DFT results

Hg2Ge2As3P in C2, (100) surface, ending in half a plane of As over HgGe
functional: r²SCAN+rVV10
outward relaxation of surface As atoms relative to the slab center: 0.13 angstrom

Sc2Cu2Zn3(010) slab in C2/m, terminated by Sc2Cu2Zn3 over Sc2Cu2Zn3
functional: r2SCAN meta-GGA
outward relaxation of surface Sc atoms relative to the slab center: -0.13 angstrom
outward relaxation of surface Cu atoms relative to the slab center: -0.03 angstrom
outward relaxation of surface Zn atoms relative to the slab center: -0.05 angstrom

LaRuSi2 in P21/m, (10-1) surface, ending in La over Ru
functional: r2SCAN meta-GGA
outward relaxation of surface La atoms relative to the slab center: -0.17 angstrom

BaSrCa2Se4(111) slab in P2/m, terminated by BaSrCa2Se4 over BaSrCa2Se4
functional: r²SCAN+rVV10
outward relaxation of surface Ba atoms relative to the slab center: 0.16 angstrom
outward relaxation of surface Sr atoms relative to the slab center: -0.09 angstrom
outward relaxation of surface Ca atoms relative to the slab center: -0.17 angstrom

Ca4Ir(110) slab in I4_1/amd, terminated by 2 Ca over Ir
functional: r2SCAN meta-GGA
outward relaxation of surface Ca atoms relative to the slab center: 0.20 angstrom

triniobium octachloride (Nb3Cl8) in P-3m1, (0001) slab, terminated by 3 Cl over Cl
functional: r²SCAN+rVV10
outward relaxation of surface Cl atoms relative to the slab center: 0.01 angstrom

Cu2Fe2Ge4O13(010) slab in P2_1/m, terminated by half a plane of Cu over Fe, 4 O, Ge4O5, 4 O, Fe, 2 Cu and Fe
functional: r²SCAN+U
outward relaxation of surface Cu atoms relative to the slab center: -1.09 angstrom

barium tritelluride (BaTe3) in P-42_1m, (110) slab, terminated by half a plane of Ba over Te
functional: r²SCAN+rVV10
outward relaxation of surface Ba atoms relative to the slab center: -0.60 angstrom

In7Cr9S24(010) slab in Cm, terminated by In over 2 S, InCr2S4, 2 S, Cr and CrS
functional: r2SCAN meta-GGA
outward relaxation of surface In atoms relative to the slab center: 0.03 angstrom

Ca4RhAg(110) slab in C2/c, terminated by Ag over Ca
functional: r2SCAN meta-GGA
outward relaxation of surface Ag atoms relative to the slab center: -0.19 angstrom

C8H8Br2CoN2S2(010) slab in C2/c, terminated by 2 Br over 4 H
functional: r²SCAN+rVV10
outward relaxation of surface Br atoms relative to the slab center: 0.01 angstrom

CuIn2AsSe2(001) slab in I-4m2, terminated by half a plane of Cu over Se
functional: r²SCAN+rVV10
outward relaxation of surface Cu atoms relative to the slab center: -1.18 angstrom

ilmenite-type CuVO3(10-11) slab in R-3, terminated by O over Cu
functional: r2SCAN meta-GGA
outward relaxation of surface O atoms relative to the slab center: -0.04 angstrom

B2 ScAg in Pm-3m, (110) surface, ending in ScAg over ScAg
functional: r2SCAN meta-GGA
outward relaxation of surface Sc atoms relative to the slab center: 0.03 angstrom
outward relaxation of surface Ag atoms relative to the slab center: -0.17 angstrom

Ba7SnBi2O2(001) slab in I4/mmm, terminated by Ba over Bi
functional: r²SCAN+rVV10
outward relaxation of surface Ba atoms relative to the slab center: -0.14 angstrom

Zn2TeSe in P3m1, (11-20) surface, ending in Zn2TeSe over Zn2TeSe
functional: r²SCAN+rVV10
outward relaxation of surface Te atoms relative to the slab center: 0.39 angstrom
outward relaxation of surface Se atoms relative to the slab center: -0.12 angstrom